{"compound": "ZrV6P4", "space_group": "P-6m2", "method": "r²SCAN", "net magnetization [T]": 0.18, "spin polarization P at the Fermi energy [%]": -27}
{"compound": "Y₄In₂O", "space_group": "I4/mmm, No. 139", "method": "r²SCAN", "imaginary part of the interband dielectric function at 0.5 eV": 19, "imaginary part of the interband dielectric function at 0.75 eV": 32, "imaginary part of the interband dielectric function at 1 eV": 34, "imaginary part of the interband dielectric function at 1.25 eV": 35, "imaginary part of the interband dielectric function at 1.5 eV": 24, "imaginary part of the interband dielectric function at 2 eV": 13}
{"compound": "CaSiF₆", "space_group": "R-3, No. 148", "method": "r²SCAN", "nearest-neighbour Si–F distance [Å]": 1.69, "nearest-neighbour Ca–F distance [Å]": 2.26}
{"compound": "SbO(PO₄)", "space_group": "C2/c, No. 15", "method": "r²SCAN", "nearest-neighbour P–O distance [Å]": 1.53, "nearest-neighbour Sb–O distance [Å]": 1.91}
{"compound": "Hf6PdBi2", "space_group": "P-62m", "method": "r²SCAN", "mean atoms-in-molecules (AIM) charge on Hf [e]": 0.94, "mean atoms-in-molecules (AIM) charge on Pd [e]": -2.32, "mean atoms-in-molecules (AIM) charge on Bi [e]": -1.67}
{"compound": "Ag₂FeF₆", "space_group": "P4₂/mnm, No. 136", "method": "r²SCAN+U", "ρ × λ (worst axis) [×10⁻¹⁶ Ω m²]": 237, "transport spin polarization P_t [%]": 100}
{"compound": "Zr₅Fe₄Cu", "space_group": "P4/mmm, No. 123", "method": "r²SCAN", "principal component of the electric field gradient at the copper site [×10²¹ V/m²]": -1.65, "EFG asymmetry parameter η at the Cu site": 0.00, "size of the Cu NMR quadrupolar coupling C_Q [MHz]": 8.77, "frequency of the uppermost Cu NQR line [MHz]": 4.39}
{"compound": "K₂Sc₂PuS₆", "space_group": "C2/m, No. 12", "method": "r²SCAN+rVV10", "theoretical E_g [eV]": 0.67}
{"compound": "Y₃Ru₂Ir", "space_group": "P4/mmm, No. 123", "method": "r²SCAN", "nearest-neighbour Y–Ru distance [Å]": 2.93, "nearest-neighbour Y–Ir distance [Å]": 2.96}
{"compound": "Sr₆PtZn₂", "space_group": "P2₁/c, No. 14", "method": "r²SCAN", "D(E_F) with spin-orbit interaction [per eV per atom]": 0.69}
{"compound": "Co₁₇Ni₁₂", "space_group": "I-43m, No. 217", "method": "r²SCAN", "volume per atom [Å³ per atom]": 10.8}
{"compound": "Sr3Al2Bi4", "space_group": "C2/c", "method": "r²SCAN+rVV10", "volume per atom [Å³ per atom]": 34.2}
{"compound": "ScIrAs", "space_group": "P-62m, No. 189", "method": "r²SCAN", "ρ × λ (worst axis) [×10⁻¹⁶ Ω m²]": 46.8}
{"compound": "Th2PuN5", "space_group": "C2/c", "method": "r²SCAN shifted to the HSE06 gap", "refractive index at 589 nm normal to the ab plane": 3.45, "refractive index n along [010] at λ = 589 nm": 3.81, "real part of the refractive index for E ∥ a at 589 nm": 3.85}
{"compound": "Ba₂Cu₂CoAmO₇", "space_group": "Pmm2, No. 25", "method": "r²SCAN+U", "occupation n_5p per Ba atom": 5.9, "barium 5p band centre (filled states only, Fermi level at zero) [eV]": -11.73, "occupation n_3d per Cu atom": 9.2, "copper 3d band centre (filled states only, Fermi level at zero) [eV]": -4.54, "occupation n_3d per Co atom": 7.1, "cobalt 3d band centre (filled states only, Fermi level at zero) [eV]": -3.99}
{"compound": "Mg12AuIn3", "space_group": "P4/mmm", "method": "r²SCAN", "D(E_F) with spin-orbit interaction [per eV per atom]": 0.35}
{"compound": "Nb₈Ir", "space_group": "Fmmm, No. 69", "method": "r²SCAN", "D(E_F) with spin-orbit interaction [per eV per atom]": 0.81, "cohesive energy per atom with spin-orbit coupling (SOC) [eV atom⁻¹]": 6.57}
{"compound": "Zn₃Fe₂(SeO₃)₆", "space_group": "P2₁/c, No. 14", "method": "r²SCAN+U shifted to the HSE06 gap", "direct absorption edge (α = 1 μm⁻¹) [eV]": 3.62, "theoretical absorption onset relative to the band gap [eV]": 0.05, "direct absorption edge (α = 10 μm⁻¹) [eV]": 3.84, "linear absorption coefficient (direct transitions, 589 nm) [per μm]": 0.00, "ideal solar cell efficiency for a 0.5 μm thick absorber with direct absorption only [%]": 0.8}
{"compound": "NiPd9Pt2", "space_group": "P4/mmm", "method": "r²SCAN", "N(E_F) [per eV per atom]": 1.25}
{"compound": "KBaFeO₃", "space_group": "Cmce, No. 64", "method": "r²SCAN+U", "net magnetization [μB per atom]": 0.00}
{"compound": "Mo₃Te₄Se₂", "space_group": "P-6m2, No. 187", "method": "r²SCAN+rVV10", "pressure derivative of the band gap [meV/GPa]": 45.6, "theoretical bandgap volume deformation potential α_V [eV]": -1.43, "theoretical dE_g^dir/d ln V [eV]": -1.43, "bulk modulus B [GPa]": 31.4}
{"compound": "Sr5Cr3O12F", "space_group": "P63", "method": "r²SCAN+U", "theoretical E_g [eV]": 0.56}
{"compound": "CsAg2IBr2", "space_group": "P21/m", "method": "r²SCAN+rVV10", "mean atoms-in-molecules (AIM) charge on Cs [e]": 0.85, "mean atoms-in-molecules (AIM) charge on Ag [e]": 0.37, "mean atoms-in-molecules (AIM) charge on I [e]": -0.35, "mean atoms-in-molecules (AIM) charge on Br [e]": -0.62}
{"compound": "Sc₂SeS", "space_group": "R-3m, No. 166", "method": "r²SCAN", "average Bader volume per Sc atom [Å³]": 11.1, "average Bader volume per Se atom [Å³]": 29.0, "average Bader volume per S atom [Å³]": 24.9}
{"compound": "Ca2InSn", "space_group": "Fm-3m", "method": "r²SCAN", "unscreened free-carrier plasma energy ħω_p [eV]": 6.04, "energy of the lowest plasmon mode [eV]": 11.57, "plasmonic figure of merit −ε′/ε″ at 633 nm": 0.89, "total solar absorptance of an opaque surface [%]": 32, "visible transmittance T_vis at a film thickness of 10 nm [%]": 40, "mean ε2 over 800–2500 nm (interband only, no Drude term)": 21}
{"compound": "Ag₆ZnF₈", "space_group": "R-3, No. 148", "method": "r²SCAN with spin–orbit coupling", "valence-band spin splitting [meV]": 0.00, "α (VB spin splitting) [eV Å]": 0.00, "spin splitting of the conduction band [meV]": 0.00, "CB spin-splitting coefficient α [eV Å]": 0.00}
{"compound": "NiCr₁₁S₁₆", "space_group": "P-1, No. 2", "method": "r²SCAN", "theoretical energy gap for the semiconducting spin direction [eV]": 1.40}
{"compound": "La₂Fe₅Si₄", "space_group": "Fmmm, No. 69", "method": "r²SCAN", "paramagnetic Curie temperature θ_p [K]": 891}
{"compound": "Ni₃Cu₃Al₂", "space_group": "Pmmm, No. 47", "method": "r²SCAN", "unscreened free-carrier plasma energy ħω_p [eV]": 4.68, "lowest of the three principal unscreened plasma energies [eV]": 3.64, "energy of the lowest plasmon mode [eV]": 18.40, "plasmonic figure of merit −ε′/ε″ at 633 nm": 0.51, "total solar absorptance of an opaque surface [%]": 35, "visible transmittance T_vis at a film thickness of 10 nm [%]": 30}
{"compound": "Hf2CrRh", "space_group": "P4/mmm", "method": "r²SCAN", "volume per atom [Å³ per atom]": 16.9}
{"compound": "C₆H₁₈N₂O₆S₂Zn", "space_group": "C2/c, No. 15", "method": "r²SCAN+rVV10 shifted to the HSE06 gap", "refractive index extrapolated to infinite wavelength": 1.59, "high-frequency dielectric constant": 2.52, "refractive index at 589 nm": 1.60, "long-wavelength birefringence": 0.034, "double refraction for 589 nm light": 0.035, "constringence": 57}
{"compound": "Sn₂SbSe₆", "space_group": "C2/m, No. 12", "method": "r²SCAN+rVV10", "average Bader volume per Sn atom [Å³]": 16.7, "average Bader volume per Sb atom [Å³]": 19.6, "average Bader volume per Se atom [Å³]": 30.9}